DFT results

1. Mo6GaSb (Pm-3): PBEsol+DMFT largest paramagnetic-state d-shell local moment at long times 0.054 Bohr magnetons, largest equal-time local magnetic moment of any d shell 1.759 Bohr magnetons, quasi-particle mass in units of the bare band mass 1.112
2. trigonal LaLiTe2 (P3m1, no. 156): hybrid DFT (HSE06) electron band mass 0.72 m_e
3. orthorhombic ordered Cs0.75Rb0.25Br0.75I0.25 (Amm2, no. 38): DFT (r2SCAN) (remark: doubtful) hole effective mass m_h* harmonically averaged over directions 2.231 m_e
4. tetragonal HfScP2 (P4/mmm, no. 123): BEEF-vdW atomic volume 18 Å³/atom
5. tetragonal TlAgTe (P4/nmm, no. 129): DFT (r2SCAN) mass per unit volume 8.189 g/cc, avg. NN distance r_NN 3.101 angstrom, lattice parameter a 4.700 angstrom, c lattice constant 8.076 angstrom, minimum nearest-neighbour distance for Ag 2.920 angstrom
6. trigonal Pd2LaMgGe2 (P-3m1, no. 164): SCAN (remark: doubtful: it includes the strain energy of another functional's geometry) formation enthalpy -0.9 eV per atom
7. TlAl3P4 (P3m1): DFT-PBEsol (remark: without LO-TO splitting) top zone-centre optical mode 447 cm^-1
8. trigonal ZnCo2Ge2 (P-3m1, no. 164), at the lattice parameters of Co2SiGe2: HISS calculated energy gap 0.0 eV